Relaxed structures from a DFT study of C on Si's site near the interface of SiO2 on the polar faces of 4H-SiC (model 3)

They can include metastable forms and reference structures, such as a clean host or a free molecule. Learned potentials proposed many of the starting structures, and made any amorphous part.

A periodic cell (C92H8O62Si118, charge +2), relaxed in HSE06:
280
Lattice="11.0972 0 0 -0.4268 11.089 0 -0.2774 0.1456 26.3739" pbc="T T T"
C 2.029 2.473 0.523
C 4.124 4.543 0.6
C 3.26 7.541 0.586
C 8.058 0.791 0.691
C 5.029 1.525 0.704
C 10.111 3.004 0.729
C 7.12 3.774 0.681
C 1.153 5.249 0.73
C 5.449 9.682 0.698
C 9.285 5.974 0.792
C 6.303 6.737 0.762
C 0.318 8.188 0.803
C 8.504 9.009 0.816
C 0.216 0.106 0.952
C 2.227 10.59 1.017
Si 6.753 2.035 1.327
Si 3.8 2.805 1.253
Si 0.657 3.556 1.348
Si 8.822 4.251 1.332
Si 5.856 5.008 1.315
Si 2.862 5.769 1.278
Si 5.003 7.962 1.317
Si 9.769 1.279 1.361
Si -0.13 6.459 1.387
Si 8.019 7.214 1.358
Si 1.994 8.617 1.436
Si 7.149 10.198 1.383
Si 4.16 10.921 1.367
Si 10.2 9.411 1.474
C 1.513 0.12 1.746
C 3.708 2.747 3.142
C 1.598 0.472 3.16
C 9.707 1.264 3.226
C 6.721 2.014 3.202
C 0.747 3.472 3.203
C 8.846 4.227 3.214
C 5.849 4.973 3.193
C 2.877 5.725 3.173
C 8.006 7.207 3.234
C 5.001 7.933 3.202
C 7.157 10.152 3.244
C 4.175 10.875 3.225
C -0.104 6.444 3.255
C 2.035 8.646 3.279
C 10.162 9.401 3.31
Si 3.322 1.015 3.832
Si 5.435 3.247 3.829
Si 2.455 3.993 3.823
Si 4.579 6.207 3.844
Si 6.306 0.293 3.873
Si 0.307 1.747 3.853
Si 8.424 2.509 3.861
Si 10.551 4.718 3.87
Si 7.566 5.466 3.85
Si 1.602 6.915 3.895
Si 9.706 7.666 3.907
Si 6.714 8.421 3.865
Si 3.748 9.15 3.888
Si 8.857 10.634 3.9
Si 0.749 9.83 3.96
C 6.295 0.282 5.744
C 3.299 1.025 5.715
C 0.334 1.754 5.729
C 8.433 2.499 5.736
C 5.433 3.239 5.71
C 2.457 3.988 5.71
C 10.57 4.718 5.745
C 7.572 5.46 5.731
C 4.581 6.203 5.725
C 6.715 8.414 5.744
C 1.605 6.936 5.765
C 9.715 7.675 5.776
C 3.735 9.157 5.758
C 0.758 9.895 5.805
C 8.86 10.629 5.767
Si 1.607 0.539 6.407
Si 9.716 1.268 6.377
Si 6.718 2.01 6.361
Si 3.729 2.754 6.355
Si 0.758 3.489 6.373
Si 8.859 4.229 6.367
Si 5.859 4.969 6.356
Si 2.885 5.705 6.382
Si -0.1 6.444 6.402
Si 8 7.184 6.382
Si 5.011 7.919 6.385
Si 2.04 8.653 6.421
Si 10.134 9.399 6.424
Si 7.147 10.133 6.387
Si 4.159 10.883 6.377
C 9.721 1.267 8.241
C 6.718 2.006 8.226
C 3.728 2.753 8.228
C 8.871 4.235 8.232
C 5.859 4.97 8.228
C 8.01 7.188 8.25
C 4.155 10.882 8.248
C 1.603 0.539 8.284
C 0.76 3.492 8.252
C 2.88 5.707 8.257
C -0.092 6.458 8.275
C 5.006 7.919 8.256
C 2.03 8.661 8.292
C 10.145 9.405 8.297
C 7.154 10.126 8.256
Si 7.154 3.74 8.836
Si 8.01 0.77 8.86
Si 5 1.523 8.87
Si 2.039 2.267 8.917
Si 10.146 2.989 8.872
Si 4.15 4.47 8.885
Si 1.178 5.22 8.912
Si 9.297 5.965 8.887
Si 6.305 6.698 8.873
Si 3.303 7.422 8.927
Si 8.441 8.901 8.928
Si 5.439 9.646 8.885
Si 2.455 10.389 8.919
Si 10.561 11.133 8.933
Si 0.327 8.18 8.953
C 8.004 0.757 10.722
C 4.991 1.523 10.743
C 10.148 2.979 10.741
C 7.161 3.743 10.689
C 6.316 6.703 10.738
C 2.044 2.276 10.815
C 4.143 4.474 10.768
C 1.175 5.227 10.8
C 9.317 5.971 10.759
C 3.296 7.42 10.824
C 8.455 8.892 10.828
C 5.439 9.639 10.76
C 2.453 10.395 10.803
C 10.555 11.142 10.831
C 0.335 8.198 10.859
Si 6.721 2.009 11.274
Si 8.881 4.234 11.306
Si 5.872 4.972 11.299
Si 1.605 0.549 11.437
Si 9.666 1.282 11.425
Si 0.737 3.504 11.408
Si 8.022 7.145 11.437
Si 5.021 7.906 11.388
Si 7.153 10.127 11.383
Si 4.171 10.881 11.39
Si 3.76 2.767 11.467
Si 2.871 5.688 11.473
Si -0.087 6.465 11.463
Si 2.049 8.686 11.493
Si 10.149 9.427 11.517
C 6.716 1.988 13.077
C 8.91 4.247 13.121
C 5.855 4.979 13.108
C 1.607 0.585 13.313
C 9.61 1.295 13.343
C 0.709 3.513 13.281
C 5.029 7.872 13.254
C 7.141 10.101 13.251
C 4.193 10.877 13.268
C 3.796 2.775 13.435
C 2.865 5.669 13.423
C -0.06 6.482 13.373
C 8.028 7.097 13.352
C 2.084 8.717 13.42
C 10.158 9.455 13.467
Si 6.329 0.327 13.767
Si 0.238 1.792 13.835
Si 8.281 2.648 13.846
Si 6.742 8.343 13.833
Si 3.362 1.019 13.911
Si 5.65 3.293 13.874
Si 10.514 4.756 13.884
Si 7.536 5.255 13.867
Si 4.634 6.13 13.857
Si 2.389 3.907 14.03
Si 1.653 6.991 14.029
Si 9.715 7.677 14.006
Si 3.86 9.154 13.958
Si 8.779 10.654 13.99
Si 0.811 9.99 14.065
C 7.162 3.721 15.085
O 6.467 0.557 15.379
O 0.089 1.87 15.443
O 3.426 0.843 15.531
O 10.21 4.835 15.512
O 4.857 5.921 15.464
H 9.698 7.649 15.487
O 6.712 8.242 15.454
O 4.238 9.134 15.583
O 8.465 10.667 15.62
O 2.05 3.632 15.657
O 1.778 7.191 15.662
O 1.025 10.245 15.705
H 7.165 3.716 16.169
Si 7.121 11.089 16.444
Si 1.014 2.649 16.507
Si 5.559 8.732 16.479
Si 2.403 0.172 16.587
Si 10.522 4.889 17.097
Si 4.716 6.035 17.061
Si 1.872 6.758 17.218
O 1.704 1.45 17.323
O 6.306 9.939 17.262
O 7.932 1.174 17.468
O 0.013 3.437 17.501
O 0.592 5.884 17.496
O 3.182 5.872 17.48
O 5.223 7.519 17.489
O 5.515 4.851 17.794
O 2.731 10.551 17.814
O 9.34 5.49 18.036
O 1.843 7.859 18.405
Si 7.629 1.652 18.955
O 7.056 3.159 19.001
Si 5.753 4.095 19.196
Si 9.642 6.288 19.438
O 10.529 7.66 19.424
Si 2.599 10.546 19.424
O 4.496 3.18 19.65
O 6.569 0.671 19.703
Si 0.93 8.23 19.698
O 9.021 1.594 19.792
O 1.181 9.837 19.84
O 3.85 9.63 19.926
O 8.198 6.714 20.004
O 3.092 0.944 20.086
O 6.03 5.212 20.331
O 10.417 5.207 20.388
O 5.883 7.867 20.518
Si 3.884 2.182 20.771
Si 6.795 6.561 20.767
Si 4.793 8.942 21.035
O 1.379 7.63 21.156
Si 6.312 0.594 21.305
Si 9.078 1.695 21.39
O 5.068 1.547 21.684
O 2.966 3.052 21.786
O 9.427 3.192 21.834
Si 10.366 4.5 21.828
O 5.602 10.156 21.767
O 7.65 1.199 22.006
O 10.179 0.707 22.061
O 2.808 5.714 22.126
O 3.83 8.146 22.061
Si 2.482 7.296 22.278
O 0.71 4.134 22.445
O 7.138 6.396 22.355
Si 2.309 4.26 22.613
O 9.666 5.532 22.842
O 8.785 9.675 23.307
Si 8.266 6.013 23.424
Si 9.517 11.103 23.477
O 2.027 7.627 23.855
O 2.697 4.201 24.224
O -0.119 11.084 24.226
O 8.671 7.301 24.305
Si 8.09 8.765 24.447
O 9.069 0.851 24.542
O 7.742 4.969 24.523
O 5.269 4.127 24.624
O 6.486 8.676 24.604
O 7.179 2.462 24.685
O 3.963 9.15 24.697
O 5.961 11.148 24.712
O 4.086 6.433 24.784
Si 3.175 7.761 25.026
Si 3.918 4.847 25.091
Si 7.608 1.023 25.209
Si 6.758 3.906 25.194
Si 5.381 9.717 25.212
Si 0.783 0.391 25.68
O 1.507 1.968 25.821
O 8.613 9.438 25.826
H 4.769 1.628 25.982
H 9.832 3.155 26.006
H 0.813 5.398 26.007
H 6.048 6.879 26.043
O 1.711 10.627 26.009
H 9.036 6.138 26.077
H 0.033 8.329 26.082

A periodic cell (C92H8O62Si118, charge +1, net moment 1 μB), relaxed in HSE06:
280
Lattice="11.0972 0 0 -0.4268 11.089 0 -0.2774 0.1456 26.3739" pbc="T T T"
C 4.076 4.48 0.622
C 3.249 7.529 0.597
C 8.042 0.792 0.687
C 5.016 1.538 0.727
C 10.14 2.998 0.749
C 7.127 3.768 0.686
C 1.161 5.187 0.75
C 5.458 9.673 0.698
C 9.289 5.967 0.793
C 6.291 6.717 0.766
C 0.32 8.165 0.806
C 8.511 9.002 0.82
C 0.163 0.078 0.906
C 1.936 1.903 0.878
C 2.279 10.543 0.956
Si 9.779 1.258 1.329
Si 6.742 2.036 1.33
Si 3.724 2.752 1.321
Si 8.836 4.248 1.336
Si 5.835 4.983 1.319
Si 2.856 5.763 1.286
Si 4.993 7.956 1.315
Si 4.145 10.919 1.341
Si 0.688 3.517 1.41
Si -0.118 6.446 1.383
Si 8.018 7.211 1.353
Si 1.992 8.689 1.411
Si 7.154 10.192 1.378
Si 10.227 9.437 1.458
C 1.584 0.52 1.602
C 1.607 0.539 3.156
C 9.718 1.275 3.217
C 6.724 2.024 3.209
C 3.723 2.769 3.193
C 0.75 3.494 3.247
C 8.85 4.235 3.22
C 5.85 4.981 3.2
C 2.877 5.737 3.184
C 8.01 7.216 3.233
C 5.002 7.944 3.203
C 7.158 10.162 3.244
C 4.17 10.892 3.22
C -0.102 6.452 3.256
C 2.034 8.663 3.271
C 10.166 9.416 3.305
Si 3.311 1.037 3.843
Si 5.442 3.258 3.841
Si 2.463 4.013 3.85
Si 7.569 5.478 3.845
Si 4.58 6.22 3.842
Si 6.299 0.3 3.864
Si 0.323 1.761 3.865
Si 8.433 2.511 3.854
Si 10.55 4.74 3.878
Si 1.603 6.945 3.885
Si 9.718 7.689 3.894
Si 6.716 8.432 3.857
Si 3.739 9.168 3.873
Si 0.768 9.909 3.901
Si 8.868 10.646 3.885
C 6.297 0.295 5.744
C 3.303 1.039 5.732
C 0.333 1.77 5.746
C 8.436 2.511 5.737
C 5.44 3.253 5.724
C 2.46 4.005 5.733
C 7.575 5.474 5.732
C 4.583 6.216 5.729
C 6.718 8.426 5.742
C 10.571 4.734 5.755
C 1.607 6.952 5.764
C 9.718 7.69 5.771
C 3.738 9.171 5.754
C 0.763 9.92 5.779
C 8.862 10.644 5.763
Si 1.608 0.551 6.404
Si 9.718 1.28 6.374
Si 6.723 2.02 6.359
Si 3.734 2.767 6.36
Si 0.758 3.503 6.377
Si 8.859 4.241 6.363
Si 5.862 4.983 6.356
Si 2.885 5.725 6.383
Si -0.097 6.463 6.396
Si 8.005 7.199 6.373
Si 5.012 7.935 6.376
Si 2.036 8.677 6.401
Si 10.146 9.418 6.403
Si 7.151 10.146 6.377
Si 4.161 10.895 6.373
C 9.721 1.279 8.244
C 6.721 2.018 8.23
C 3.731 2.767 8.236
C 8.871 4.247 8.234
C 5.861 4.984 8.232
C 8.013 7.201 8.247
C 1.604 0.552 8.288
C 0.761 3.507 8.26
C 2.881 5.723 8.262
C -0.091 6.472 8.275
C 5.008 7.933 8.255
C 2.031 8.677 8.285
C 10.149 9.419 8.289
C 7.156 10.139 8.254
C 4.158 10.894 8.25
Si 7.156 3.752 8.834
Si 10.99 0.056 8.927
Si 8.011 0.781 8.857
Si 5.002 1.535 8.868
Si 2.04 2.28 8.915
Si 10.147 3.001 8.87
Si 4.151 4.485 8.883
Si 1.179 5.235 8.909
Si 9.298 5.978 8.881
Si 6.307 6.712 8.867
Si 3.303 7.439 8.919
Si 0.329 8.195 8.943
Si 8.445 8.914 8.917
Si 5.442 9.658 8.88
Si 2.456 10.402 8.913
C 8.005 0.769 10.723
C 4.992 1.534 10.745
C 10.149 2.991 10.743
C 7.162 3.755 10.69
C 6.317 6.715 10.737
C -0.114 0.065 10.831
C 2.045 2.289 10.817
C 4.143 4.487 10.77
C 1.175 5.24 10.802
C 9.318 5.983 10.758
C 3.296 7.434 10.822
C 8.457 8.904 10.824
C 5.441 9.651 10.759
C 2.455 10.406 10.802
C 0.336 8.21 10.857
Si 6.722 2.02 11.272
Si 8.881 4.246 11.302
Si 5.873 4.985 11.296
Si 1.606 0.56 11.432
Si 9.666 1.293 11.421
Si 0.738 3.516 11.405
Si 8.023 7.158 11.43
Si 5.022 7.919 11.383
Si 7.155 10.138 11.378
Si 4.171 10.892 11.386
Si 3.761 2.779 11.464
Si 2.871 5.702 11.469
Si -0.086 6.479 11.458
Si 2.049 8.698 11.488
Si 10.15 9.438 11.51
C 6.716 1.999 13.077
C 8.91 4.258 13.119
C 5.856 4.99 13.107
C 7.142 10.112 13.248
C 1.607 0.595 13.311
C 9.61 1.306 13.342
C 0.709 3.524 13.281
C 8.029 7.108 13.35
C 5.029 7.883 13.252
C 4.193 10.887 13.266
C 3.797 2.786 13.437
C 2.865 5.681 13.423
C -0.06 6.493 13.373
C 2.084 8.728 13.419
C 10.157 9.466 13.465
Si 6.328 0.337 13.763
Si 0.239 1.802 13.831
Si 8.282 2.659 13.843
Si 6.742 8.353 13.829
Si 3.362 1.029 13.909
Si 5.651 3.305 13.872
Si 10.514 4.767 13.88
Si 7.537 5.266 13.863
Si 4.634 6.141 13.853
Si 2.389 3.918 14.028
Si 1.652 7.002 14.028
Si 9.715 7.688 14.002
Si 3.86 9.165 13.954
Si 8.779 10.665 13.986
Si 0.809 10 14.059
C 7.163 3.733 15.084
O 6.462 0.562 15.376
O 0.09 1.877 15.441
O 3.423 0.848 15.53
O 10.21 4.843 15.51
O 4.856 5.931 15.462
H 9.697 7.66 15.483
O 6.712 8.25 15.451
O 4.237 9.141 15.582
O 8.462 10.678 15.618
O 2.05 3.641 15.657
O 1.775 7.202 15.663
O 1.017 10.254 15.702
H 7.166 3.727 16.168
Si 7.117 11.098 16.44
Si 1.014 2.657 16.504
Si 5.559 8.739 16.475
Si 2.398 0.178 16.584
Si 10.519 4.894 17.095
Si 4.715 6.041 17.058
Si 1.869 6.765 17.218
O 1.704 1.458 17.32
O 6.306 9.944 17.259
O 7.92 1.184 17.463
O 0.01 3.441 17.498
O 0.592 5.886 17.493
O 3.181 5.881 17.477
O 5.224 7.525 17.486
O 5.51 4.854 17.79
O 2.718 10.548 17.809
O 9.336 5.495 18.03
O 1.836 7.857 18.412
Si 7.615 1.652 18.954
O 7.047 3.162 18.999
Si 5.743 4.096 19.194
Si 9.632 6.286 19.44
O 10.523 7.656 19.425
Si 2.587 10.542 19.42
O 4.485 3.178 19.638
O 6.546 0.672 19.692
Si 0.923 8.226 19.709
O 9.007 1.58 19.786
O 1.168 9.835 19.837
O 3.835 9.624 19.919
O 8.184 6.714 19.994
O 3.078 0.943 20.069
O 6.017 5.215 20.326
O 10.4 5.201 20.385
O 5.873 7.868 20.504
Si 3.865 2.182 20.761
Si 6.784 6.563 20.766
Si 4.779 8.936 21.032
O 1.372 7.629 21.163
Si 6.292 0.593 21.297
Si 9.065 1.678 21.387
O 5.047 1.544 21.673
O 2.942 3.052 21.763
O 9.418 3.177 21.817
Si 10.348 4.489 21.826
O 5.586 10.155 21.753
O 10.153 0.679 22.047
O 7.625 1.205 21.991
O 3.821 8.132 22.05
O 2.791 5.704 22.12
O 7.125 6.399 22.348
Si 2.474 7.285 22.291
O 0.694 4.131 22.434
Si 2.293 4.25 22.616
O 9.637 5.514 22.835
O 8.76 9.654 23.291
Si 8.243 6.005 23.428
Si 9.503 11.077 23.474
O 2.025 7.613 23.86
O 2.679 4.17 24.214
O -0.137 11.042 24.199
O 8.665 7.288 24.302
Si 8.08 8.754 24.449
O 9.039 0.836 24.514
O 7.701 4.963 24.514
O 5.243 4.094 24.647
O 6.478 8.658 24.596
O 7.168 2.454 24.68
O 3.97 9.109 24.694
O 5.947 11.132 24.703
O 4.052 6.387 24.802
Si 3.882 4.801 25.117
Si 3.166 7.736 25.051
Si 7.591 1.011 25.207
Si 6.739 3.89 25.204
Si 5.376 9.699 25.217
Si 0.778 0.343 25.663
O 8.602 9.431 25.82
O 1.392 1.917 25.914
O 1.752 10.623 25.92
H 4.724 1.669 26.004
H 9.905 3.168 26.027
H 0.817 5.323 26.028
H 6.034 6.862 26.046
H 9.041 6.131 26.077
H 0.036 8.332 26.084

A periodic cell (C92H8O62Si118, charge +1, net moment 1 μB), relaxed in HSE06:
280
Lattice="11.0972 0 0 -0.4268 11.089 0 -0.2774 0.1456 26.3739" pbc="T T T"
C 4.074 4.431 0.621
C 3.287 7.438 0.587
C 8.04 0.784 0.686
C 5.019 1.519 0.717
C 7.125 3.757 0.686
C 5.541 9.629 0.689
C 2.571 10.263 0.71
C 10.124 3.01 0.756
C 1.155 5.179 0.76
C 9.292 5.962 0.794
C 6.311 6.694 0.764
C 0.333 8.165 0.793
C 8.558 8.999 0.828
C 0.21 0.115 0.945
C 1.881 1.973 0.949
Si 9.742 1.29 1.332
Si 6.733 2.032 1.327
Si 3.698 2.701 1.323
Si 8.828 4.25 1.339
Si 5.83 4.962 1.314
Si 2.865 5.71 1.28
Si 5.017 7.926 1.307
Si 4.235 10.876 1.289
Si 0.681 3.504 1.424
Si -0.115 6.441 1.377
Si 8.032 7.207 1.356
Si 2.033 8.608 1.364
Si 7.194 10.175 1.379
Si 10.26 9.444 1.477
C 1.323 0.799 1.716
C 1.566 0.592 3.156
C 9.705 1.286 3.22
C 6.714 2.026 3.207
C 3.719 2.777 3.198
C 8.841 4.243 3.225
C 5.845 4.981 3.199
C 2.872 5.736 3.183
C 8.008 7.22 3.235
C 5.002 7.941 3.197
C 2.032 8.681 3.237
C 7.157 10.165 3.244
C 4.156 10.89 3.184
C 0.724 3.52 3.272
C -0.109 6.466 3.253
C 10.159 9.423 3.314
Si 3.309 1.056 3.823
Si 5.433 3.263 3.84
Si 7.56 5.482 3.846
Si 4.574 6.219 3.839
Si 6.288 0.302 3.854
Si 0.275 1.819 3.908
Si 8.415 2.522 3.857
Si 2.449 4.019 3.854
Si 10.541 4.757 3.888
Si 1.598 6.956 3.874
Si 9.713 7.693 3.896
Si 6.713 8.433 3.855
Si 3.736 9.171 3.853
Si 0.755 9.919 3.884
Si 8.859 10.654 3.892
C 6.287 0.299 5.736
C 3.294 1.042 5.717
C 8.426 2.518 5.741
C 5.433 3.259 5.724
C 2.451 4.011 5.737
C 7.566 5.481 5.734
C 4.577 6.22 5.727
C 6.712 8.431 5.74
C 3.732 9.176 5.74
C 0.318 1.784 5.77
C 10.559 4.748 5.764
C 1.601 6.962 5.757
C 9.712 7.699 5.773
C 0.76 9.931 5.765
C 8.855 10.653 5.766
Si 1.603 0.557 6.401
Si 9.702 1.287 6.386
Si 6.712 2.025 6.358
Si 3.726 2.771 6.356
Si 0.749 3.521 6.388
Si 8.85 4.251 6.368
Si 5.855 4.989 6.356
Si 2.878 5.732 6.38
Si -0.103 6.474 6.398
Si 7.998 7.205 6.374
Si 5.005 7.94 6.371
Si 2.032 8.685 6.393
Si 10.141 9.426 6.4
Si 7.142 10.151 6.375
Si 4.152 10.899 6.364
C 6.713 2.022 8.229
C 3.724 2.77 8.234
C 8.863 4.253 8.238
C 5.854 4.989 8.232
C 8.007 7.207 8.247
C 4.15 10.898 8.244
C 1.598 0.558 8.285
C 9.712 1.285 8.251
C 0.753 3.515 8.267
C 2.874 5.729 8.26
C -0.096 6.481 8.277
C 5.001 7.939 8.251
C 2.025 8.684 8.279
C 10.144 9.426 8.286
C 7.149 10.145 8.252
Si 7.148 3.757 8.835
Si 10.984 0.062 8.927
Si 8.002 0.786 8.859
Si 4.995 1.539 8.866
Si 2.034 2.285 8.916
Si 10.139 3.008 8.875
Si 4.144 4.49 8.881
Si 1.173 5.243 8.913
Si 9.293 5.985 8.882
Si 6.3 6.718 8.866
Si 3.297 7.445 8.917
Si 0.324 8.202 8.943
Si 8.439 8.92 8.915
Si 5.435 9.663 8.877
Si 2.451 10.407 8.911
C 7.998 0.773 10.724
C 4.987 1.538 10.743
C 10.143 2.996 10.746
C 7.156 3.758 10.691
C 6.311 6.72 10.736
C 10.978 0.07 10.831
C 2.039 2.293 10.817
C 4.137 4.491 10.769
C 1.17 5.245 10.805
C 9.313 5.988 10.759
C 3.291 7.438 10.821
C 8.452 8.909 10.822
C 5.435 9.655 10.757
C 2.449 10.41 10.8
C 0.332 8.216 10.856
Si 6.715 2.024 11.272
Si 8.875 4.251 11.303
Si 5.867 4.989 11.295
Si 1.601 0.564 11.432
Si 9.661 1.297 11.422
Si 0.733 3.52 11.406
Si 8.018 7.163 11.429
Si 5.016 7.923 11.382
Si 7.149 10.142 11.377
Si 4.166 10.896 11.385
Si 3.755 2.782 11.463
Si 2.866 5.706 11.47
Si -0.091 6.484 11.46
Si 2.045 8.702 11.488
Si 10.145 9.443 11.509
C 6.711 2.002 13.077
C 8.906 4.262 13.121
C 5.852 4.993 13.105
C 7.137 10.115 13.248
C 1.603 0.598 13.31
C 9.606 1.309 13.343
C 0.705 3.527 13.282
C 8.024 7.112 13.349
C 5.024 7.886 13.252
C 4.189 10.89 13.265
C 3.792 2.789 13.436
C 2.862 5.683 13.425
C -0.063 6.497 13.374
C 2.08 8.731 13.42
C 10.153 9.469 13.464
Si 6.324 0.34 13.763
Si 0.235 1.804 13.831
Si 8.277 2.663 13.843
Si 6.738 8.356 13.828
Si 3.358 1.031 13.908
Si 5.647 3.308 13.872
Si 10.511 4.77 13.881
Si 7.532 5.27 13.864
Si 4.631 6.142 13.855
Si 2.386 3.92 14.029
Si 1.65 7.005 14.03
Si 9.711 7.692 14.002
Si 3.856 9.167 13.954
Si 8.775 10.667 13.985
Si 0.805 10.003 14.059
C 7.158 3.737 15.084
O 6.46 0.565 15.376
O 0.088 1.876 15.441
O 3.42 0.849 15.529
O 10.209 4.844 15.511
O 4.861 5.928 15.463
H 9.691 7.664 15.483
O 6.708 8.252 15.45
O 4.234 9.143 15.581
O 8.459 10.676 15.617
O 2.048 3.639 15.657
O 1.78 7.202 15.666
O 1.014 10.255 15.701
H 7.162 3.73 16.168
Si 7.115 11.098 16.44
Si 1.013 2.654 16.506
Si 5.555 8.739 16.475
Si 2.397 0.176 16.584
Si 10.523 4.893 17.095
Si 4.723 6.036 17.061
Si 1.878 6.759 17.22
O 1.703 1.455 17.322
O 6.302 9.946 17.258
O 7.925 1.181 17.463
O 0.008 3.439 17.499
O 0.6 5.88 17.492
O 3.188 5.871 17.475
O 5.223 7.524 17.485
O 5.524 4.856 17.798
O 2.719 10.542 17.805
O 9.343 5.497 18.031
O 1.849 7.848 18.416
Si 7.629 1.643 18.958
O 7.068 3.156 19.005
Si 5.763 4.092 19.199
Si 9.639 6.287 19.441
O 10.536 7.652 19.427
Si 2.598 10.534 19.417
O 4.505 3.173 19.64
O 6.554 0.666 19.692
Si 0.936 8.219 19.713
O 9.021 1.55 19.787
O 1.181 9.827 19.84
O 3.845 9.613 19.911
O 8.191 6.723 19.984
O 3.098 0.935 20.063
O 6.04 5.207 20.335
O 10.396 5.202 20.392
O 5.88 7.861 20.493
Si 3.883 2.173 20.76
Si 6.798 6.564 20.765
Si 4.787 8.926 21.026
O 1.383 7.621 21.168
Si 6.305 0.581 21.298
Si 9.083 1.654 21.39
O 5.064 1.538 21.675
O 2.95 3.035 21.756
O 9.421 3.161 21.801
Si 10.349 4.472 21.824
O 5.591 10.144 21.751
O 7.645 1.177 21.993
O 3.834 8.118 22.043
O 10.183 0.678 22.063
O 2.802 5.683 22.104
O 7.148 6.419 22.346
Si 2.491 7.264 22.287
O 0.7 4.116 22.417
Si 2.297 4.233 22.606
O 9.633 5.474 22.852
O 8.845 9.639 23.302
Si 8.25 6.001 23.434
Si 9.551 11.08 23.496
O 2.062 7.576 23.864
O 2.675 4.152 24.203
O -0.106 11.079 24.244
O 8.711 7.273 24.307
Si 8.142 8.745 24.448
O 9.049 0.812 24.521
O 7.658 4.983 24.518
O 6.537 8.654 24.566
O 7.212 2.452 24.676
O 5.232 4.012 24.651
O 4.021 9.053 24.712
O 5.956 11.122 24.702
O 4.098 6.33 24.784
Si 3.214 7.674 25.046
Si 3.885 4.75 25.116
Si 7.602 1.001 25.202
Si 6.736 3.873 25.203
Si 5.427 9.668 25.209
Si 0.855 0.411 25.687
O 8.641 9.426 25.827
O 1.824 10.634 25.826
O 1.348 1.973 25.924
H 4.733 1.677 25.993
H 9.89 3.184 26.035
H 0.814 5.297 26.038
H 6.056 6.841 26.044
H 9.039 6.125 26.079
H 0.021 8.331 26.071
